{"compound": "ordered AlAs0.5Sb0.5", "space_group": "Cm", "method": "MACE-MPA-0 (machine-learned potential)", "volume [Å³ per atom]": 26.3}
{"compound": "YSc3AlGaN6", "space_group": "C2", "method": "r2SCAN", "volume [Å³ per atom]": 11.4}
{"compound": "Ga4AsP3", "space_group": "P-43m", "method": "LDA", "volume [Å³ per atom]": 20.3}
{"compound": "BiSb5Se2Te7", "space_group": "Cm", "method": "SevenNet-l3i5+D3(BJ) (machine-learned potential)", "volume [Å³ per atom]": 30.7}
{"compound": "Ta2NbVO10", "space_group": "Pm", "method": "r2SCAN", "remark": "doubtful", "volume [Å³ per atom]": 11.8}
{"compound": "Pb2TaSiGe4", "space_group": "P-42m", "method": "PBEsol", "volume [Å³ per atom]": 26.8}
{"compound": "AlBN2", "space_group": "Amm2", "method": "LDA", "volume [Å³ per atom]": 10.1}
{"compound": "In2Ga3As5", "space_group": "R3m", "method": "MACE-MPA-0 (machine-learned potential)", "volume [Å³ per atom]": 26.2}